rev-vdW-DF2 predicts that the Cu_6 cluster on NH2/H-terminated Si(100)-(2×1) (one NH2 and one H per dimer, all NH2 on the same side of the dimer row) (best structure from the search, no reaction with the substrate) (remark: the same calculation in r2SCAN+rVV10 missed its lab check; an atom lies within the surface; includes the cost of raising sunken adatoms to the surface; a larger cell may hold a lower, longer shape; rests on an intact structure that is metastable against reacting with the surface) has a per-atom dissociation energy of the supported cluster into isolated adatoms of 0.78 eV.
r2SCAN+rVV10 predicts that a 4-atom W cluster on TiN(111), with a full layer of O in the places of the next N, and H on one O in three (lowest form found, unreacted with the surface) (remark: this method missed its lab check; a much lower form may have been missed; rests on an intact structure that is metastable against reacting with the surface; an idealized termination) has a per-atom dissociation energy of the supported cluster into isolated adatoms of 1.87 eV, an energy to remove one atom from the cluster as an isolated adatom of 3.19 eV, an energy per atom above the bulk-metal reference of 3.97 eV, a mean adsorption energy per atom relative to free atoms (positive = exothermic) of 4.38 eV and a dissociation energy into adsorbed 2-atom and 2-atom clusters of 4.43 eV.
r2SCAN+rVV10 gives a 6-atom Ta cluster on α-cristobalite SiO2(101) with 4.9 F per nm² (lowest form found, unreacted with the surface) (remark: this method missed its lab check; rests on an intact structure that is metastable against reacting with the surface) a per-atom dissociation energy of the supported cluster into isolated adatoms of 4.92 eV, an energy per atom above the bulk-metal reference of 3.16 eV, a mean adsorption energy per atom relative to free atoms (positive = exothermic) of 5.14 eV, a dissociation energy into adsorbed 4-atom and 2-atom clusters of 6.81 eV and a dissociation energy into adsorbed 3-atom and 3-atom clusters of 7.16 eV.
r2SCAN+rVV10 predicts that a supported Mn_3 cluster on bare c-TaN(100) with a distorted substrate (best structure from the search, no reaction with the substrate) (remark: this method missed its lab check; a much lower form may have been missed; rests on an intact structure that is metastable against reacting with the surface; the slab's magnetism may be an artefact; a soft, vacancy-free slab, unlike the real crystal) has a per-atom dissociation energy of the supported cluster into isolated adatoms of 0.60 eV, an energy to remove one atom from the cluster as an isolated adatom of 0.89 eV and a mean adsorption energy per atom relative to free atoms (positive = exothermic) of 2.72 eV.
GGA-PBEsol predicts that a 3-atom Cu cluster on bare bixbyite In2O3(111) (lowest form found, unreacted with the surface) (remark: the same calculation in r2SCAN+rVV10 missed its lab check) has a per-atom dissociation energy of the supported cluster into isolated adatoms of -0.06 eV, an energy per atom above the bulk-metal reference of 1.11 eV and a mean adsorption energy per atom relative to free atoms (positive = exothermic) of 2.97 eV.
GGA-PBEsol predicts that a supported Bi_5 cluster on bare m-HfO2(-111) (best structure from the search, no reaction with the substrate) (remark: the same calculation in r2SCAN+rVV10 missed its lab check) has a per-atom dissociation energy of the supported cluster into isolated adatoms of 1.43 eV, an energy to remove one atom from the cluster as an isolated adatom of 0.97 eV, a mean adsorption energy per atom relative to free atoms (positive = exothermic) of 2.48 eV and a dissociation energy into adsorbed 3-atom and 2-atom clusters of 1.25 eV.
GGA-PBEsol predicts that 3-atom Ta nucleus on a substrate-free MoS2 monolayer with one S vacancy for every 16 top S sites (best structure from the search, no reaction with the substrate) (remark: the same calculation in r2SCAN+rVV10 missed its lab check; each separated part has a vacancy of its own; rests on an intact structure that is metastable against reacting with the surface; the flat form isn't level) has a per-atom dissociation energy of the supported cluster into isolated adatoms of -0.30 eV.
r2SCAN+rVV10 gives Co2/Co(0001) (best structure from the search, no reaction with the substrate) (remark: this method missed its lab check) a per-atom dissociation energy of the supported cluster into isolated adatoms of 0.07 eV, an energy to remove one atom from the cluster as an isolated adatom of 0.13 eV and a mean adsorption energy per atom relative to free atoms (positive = exothermic) of 4.02 eV.
r2SCAN+rVV10 gives Mo_3/MgO(100) (clean surface) (best structure from the search, no reaction with the substrate) (remark: this method missed its lab check) a per-atom dissociation energy of the supported cluster into isolated adatoms of 1.66 eV, an energy to remove one atom from the cluster as an isolated adatom of 2.11 eV, an energy per atom above the bulk-metal reference of 3.69 eV and a mean adsorption energy per atom relative to free atoms (positive = exothermic) of 2.30 eV.
rev-vdW-DF2 gives a 3-atom Cu cluster on β-Si3N4(0001) with 6.0 Si-H and 6.0 NH per nm² (best structure from the search, no reaction with the substrate) (remark: the same calculation in r2SCAN+rVV10 missed its lab check; rests on an intact structure that is metastable against reacting with the surface) a per-atom dissociation energy of the supported cluster into isolated adatoms of 1.11 eV, an energy to remove one atom from the cluster as an isolated adatom of 1.05 eV, an energy per atom above the bulk-metal reference of 1.89 eV and a mean adsorption energy per atom relative to free atoms (positive = exothermic) of 1.71 eV.
rev-vdW-DF2 gives Zn_5 on clean α-Al2O3(0001) (best structure from the search, no reaction with the substrate) (remark: the same calculation in r2SCAN+rVV10 missed its lab check) a per-atom dissociation energy of the supported cluster into isolated adatoms of 0.25 eV, an energy to remove one atom from the cluster as an isolated adatom of 0.52 eV, an energy per atom above the bulk-metal reference of 0.54 eV, a mean adsorption energy per atom relative to free atoms (positive = exothermic) of 0.56 eV and a dissociation energy into adsorbed 3-atom and 2-atom clusters of 0.87 eV.
RPBE predicts that cluster of 4 Ir atoms on Pt(111) (best structure from the search, no reaction with the substrate) (remark: the same calculation in r2SCAN+rVV10 missed its lab check) has a per-atom dissociation energy of the supported cluster into isolated adatoms of 0.78 eV, an energy to remove one atom from the cluster as an isolated adatom of 1.06 eV, an energy per atom above the bulk-metal reference of 1.44 eV, a mean adsorption energy per atom relative to free atoms (positive = exothermic) of 5.09 eV and a dissociation energy into adsorbed 2-atom and 2-atom clusters of 1.35 eV.
HSE06+D3(BJ)//r2SCAN+rVV10 predicts that Rh_4/AlN(10-10) (clean surface) (best structure from the search, no reaction with the substrate) (remark: the same calculation in r2SCAN+rVV10 missed its lab check; a larger cell may hold a lower, longer shape) has a per-atom dissociation energy of the supported cluster into isolated adatoms of 0.49 eV, a mean adsorption energy per atom relative to free atoms (positive = exothermic) of 3.68 eV and a dissociation energy into adsorbed 2-atom and 2-atom clusters of 0.46 eV.
r2SCAN+rVV10 predicts that Nb_3 cluster supported on a WSe2 monolayer (best structure from the search, no reaction with the substrate) (remark: this method missed its lab check) has a per-atom dissociation energy of the supported cluster into isolated adatoms of 1.73 eV, an energy to remove one atom from the cluster as an isolated adatom of 3.20 eV, an energy per atom above the bulk-metal reference of 3.35 eV and a mean adsorption energy per atom relative to free atoms (positive = exothermic) of 3.41 eV.
GGA-PBEsol gives the W_2 cluster on H-terminated 4H-SiC(0001) (one H per top-layer Si atom) (lowest-energy isomer located, incl. any surface reaction) (remark: the same calculation in r2SCAN+rVV10 missed its lab check; it reacts with the surface, and a lower structure may well be missing) a per-atom dissociation energy of the supported cluster into isolated adatoms of 1.58 eV, an energy per atom above the bulk-metal reference of 3.66 eV and a mean adsorption energy per atom relative to free atoms (positive = exothermic) of 5.49 eV.
rev-vdW-DF2 gives a 2-atom Cu cluster on bare α-MoO3(010) (lowest form found, unreacted with the surface) (remark: the same calculation in r2SCAN+rVV10 missed its lab check; may include a change of the surface itself) a per-atom dissociation energy of the supported cluster into isolated adatoms of 0.07 eV, an energy to remove one atom from the cluster as an isolated adatom of 0.14 eV, an energy per atom above the bulk-metal reference of 0.81 eV and a mean adsorption energy per atom relative to free atoms (positive = exothermic) of 2.78 eV.
r2SCAN+rVV10 predicts that Co_2/GaN(10-10) (clean surface) (best structure from the search, no reaction with the substrate) (remark: this method missed its lab check) has a per-atom dissociation energy of the supported cluster into isolated adatoms of 0.44 eV, an energy to remove one atom from the cluster as an isolated adatom of 0.88 eV and a mean adsorption energy per atom relative to free atoms (positive = exothermic) of 3.24 eV.
r2SCAN+rVV10 predicts that cluster of 6 Pt atoms on Ti(0001) (best structure from the search, no reaction with the substrate) (remark: this method missed its lab check; a larger cell may hold a lower, longer shape; the slab's magnetism may be an artefact) has a per-atom dissociation energy of the supported cluster into isolated adatoms of 0.21 eV, an energy to remove one atom from the cluster as an isolated adatom of 0.24 eV, an energy per atom above the bulk-metal reference of -1.30 eV, a mean adsorption energy per atom relative to free atoms (positive = exothermic) of 7.41 eV, a dissociation energy into adsorbed 4-atom and 2-atom clusters of 0.39 eV and a dissociation energy into adsorbed 3-atom and 3-atom clusters of 0.32 eV.
RPBE predicts that a cluster of 2 Sn atoms on adsorbate-free tetragonal W2N(001) isostructural with β-Mo2N (best structure from the search, no reaction with the substrate) (remark: the same calculation in r2SCAN+rVV10 missed its lab check; the surface is metastable, as it has a lower form) has a per-atom dissociation energy of the supported cluster into isolated adatoms of -0.45 eV, an energy to remove one atom from the cluster as an isolated adatom of -0.90 eV and a mean adsorption energy per atom relative to free atoms (positive = exothermic) of 3.47 eV.
HSE06+D3(BJ)//r2SCAN+rVV10 gives Sb_6 cluster supported on a WS2 monolayer (best structure from the search, no reaction with the substrate) (remark: the same calculation in r2SCAN+rVV10 missed its lab check) a per-atom dissociation energy of the supported cluster into isolated adatoms of 2.09 eV, a mean adsorption energy per atom relative to free atoms (positive = exothermic) of 2.55 eV and a dissociation energy into adsorbed 4-atom and 2-atom clusters of 1.49 eV.
GGA-PBEsol gives ZnO(10-10)-supported Ir_4 (clean surface, wurtzite phase) (best structure from the search, no reaction with the substrate) (remark: the same calculation in r2SCAN+rVV10 missed its lab check; rests on an intact structure that is metastable against reacting with the surface; the flat form isn't level) a per-atom dissociation energy of the supported cluster into isolated adatoms of 2.39 eV, an energy per atom above the bulk-metal reference of 2.92 eV, a mean adsorption energy per atom relative to free atoms (positive = exothermic) of 5.46 eV and a dissociation energy into adsorbed 2-atom and 2-atom clusters of 3.88 eV.
RPBE gives a 4-atom Au cluster on Ag(111) (lowest form found, unreacted with the surface) (remark: the same calculation in r2SCAN+rVV10 missed its lab check; a larger cell may hold a lower, longer shape) a per-atom dissociation energy of the supported cluster into isolated adatoms of 0.06 eV, an energy to remove one atom from the cluster as an isolated adatom of 0.01 eV, an energy per atom above the bulk-metal reference of 0.27 eV, a mean adsorption energy per atom relative to free atoms (positive = exothermic) of 2.19 eV and a dissociation energy into adsorbed 2-atom and 2-atom clusters of 0.21 eV.
GGA-PBEsol predicts that a 4-atom Mo cluster on bare WC(0001), ending in W (lowest form found, unreacted with the surface) (remark: the same calculation in r2SCAN+rVV10 missed its lab check) has a per-atom dissociation energy of the supported cluster into isolated adatoms of 0.54 eV, an energy to remove one atom from the cluster as an isolated adatom of 1.11 eV, an energy per atom above the bulk-metal reference of 0.97 eV, a mean adsorption energy per atom relative to free atoms (positive = exothermic) of 6.15 eV and a dissociation energy into adsorbed 2-atom and 2-atom clusters of 1.48 eV.
GGA-PBEsol gives cluster of 3 Ti atoms on W(110) (best structure from the search, no reaction with the substrate) (remark: the same calculation in r2SCAN+rVV10 missed its lab check) a per-atom dissociation energy of the supported cluster into isolated adatoms of 0.27 eV, an energy to remove one atom from the cluster as an isolated adatom of 0.49 eV, an energy per atom above the bulk-metal reference of -0.29 eV and a mean adsorption energy per atom relative to free atoms (positive = exothermic) of 6.12 eV.
GGA-PBEsol predicts that Rh6 adsorbed on single-layer 1T-PtSe2 (best structure from the search, no reaction with the substrate) (remark: the same calculation in r2SCAN+rVV10 missed its lab check; rests on an intact structure that is metastable against reacting with the surface) has a per-atom dissociation energy of the supported cluster into isolated adatoms of 0.87 eV, an energy to remove one atom from the cluster as an isolated adatom of 1.41 eV, an energy per atom above the bulk-metal reference of 1.94 eV, a mean adsorption energy per atom relative to free atoms (positive = exothermic) of 4.73 eV and a dissociation energy into adsorbed 3-atom and 3-atom clusters of 2.68 eV.
GGA-PBEsol predicts that Ti_2/InP(110) (clean surface) (lowest-energy isomer located, incl. any surface reaction) (remark: the same calculation in r2SCAN+rVV10 missed its lab check; an atom lies within the surface; it reacts with the surface, and a lower structure may well be missing) has a per-atom dissociation energy of the supported cluster into isolated adatoms of 0.46 eV, an energy per atom above the bulk-metal reference of 0.41 eV and a mean adsorption energy per atom relative to free atoms (positive = exothermic) of 5.41 eV.
GGA-PBEsol predicts that a 3-atom Cu cluster on bare C54-TiSi2(001) (lowest-energy isomer located, incl. any surface reaction) (remark: the same calculation in r2SCAN+rVV10 missed its lab check; may include a change of the surface itself; it reacts with the surface, and a lower structure may well be missing; the thin slab distorts; the surface is metastable, as it has a lower form) has a per-atom dissociation energy of the supported cluster into isolated adatoms of -0.07 eV, an energy per atom above the bulk-metal reference of 0.08 eV and a mean adsorption energy per atom relative to free atoms (positive = exothermic) of 3.99 eV.
r2SCAN+rVV10 predicts that cluster of 4 Pd atoms on Ru(0001) (best structure from the search, no reaction with the substrate) (remark: this method missed its lab check; a larger cell may hold a lower, longer shape) has a per-atom dissociation energy of the supported cluster into isolated adatoms of 0.26 eV, an energy to remove one atom from the cluster as an isolated adatom of 0.40 eV, a mean adsorption energy per atom relative to free atoms (positive = exothermic) of 4.37 eV and a dissociation energy into adsorbed 2-atom and 2-atom clusters of 0.59 eV.
GGA-PBEsol gives cluster of 3 Ag atoms on Ta(110) (best structure from the search, no reaction with the substrate) (remark: the same calculation in r2SCAN+rVV10 missed its lab check) a per-atom dissociation energy of the supported cluster into isolated adatoms of 0.03 eV, an energy to remove one atom from the cluster as an isolated adatom of 0.07 eV, an energy per atom above the bulk-metal reference of -0.30 eV and a mean adsorption energy per atom relative to free atoms (positive = exothermic) of 3.39 eV.
GGA-PBEsol predicts that a 5-atom Sb cluster on graphene (lowest form found, unreacted with the surface) (remark: the same calculation in r2SCAN+rVV10 missed its lab check) has a per-atom dissociation energy of the supported cluster into isolated adatoms of 2.44 eV, an energy to remove one atom from the cluster as an isolated adatom of 1.77 eV, a mean adsorption energy per atom relative to free atoms (positive = exothermic) of 2.48 eV and a dissociation energy into adsorbed 3-atom and 2-atom clusters of 2.57 eV.
r2SCAN+rVV10 predicts that a 4-atom W cluster on monolayer 1T-HfS2 (lowest form found, unreacted with the surface) (remark: this method missed its lab check; rests on an intact structure that is metastable against reacting with the surface) has a per-atom dissociation energy of the supported cluster into isolated adatoms of 0.57 eV, an energy to remove one atom from the cluster as an isolated adatom of 1.52 eV, an energy per atom above the bulk-metal reference of 3.45 eV, a mean adsorption energy per atom relative to free atoms (positive = exothermic) of 4.90 eV and a dissociation energy into adsorbed 2-atom and 2-atom clusters of 3.78 eV.